Crystal  Case  Method  Remark  Work function of the bare surface [eV]
pristine Ir(111)  ordered monolayer of the sulfonic acid C8H18O3S (R-SO3H → RSO3* + ½ H2, R = octyl), 5.24 molecules per nm², 1 per cell  optB88-vdW on rev-vdW-DF2 geometries  not checked against measurements; noisy by about 0.05 eV  5.77
pristine Al(111)  ordered monolayer of the carboxylic acid C7HF5O2 (R-COOH → RCOO* + ½ H2, R = pentafluorophenyl), 4.15 molecules per nm², 2 per cell  r²SCAN+rVV10 on rev-vdW-DF2 geometries  not checked against measurements  4.15